According to HSE06, Fr3La(AsO4)2 (P-3m1) has a theoretical band-gap energy of 5.5 eV.
According to HSE06, Ag₅Cl₈ (C2/m, monoclinic) has a theoretical band-gap energy of 0.0 eV.
At the HSE06 level, Li10N3Br (P-6m2) shows a theoretical band-gap energy of 2.5 eV.
At the HSE06 level, EuI₂ (Pnma, orthorhombic) shows a theoretical band-gap energy of 3.3 eV.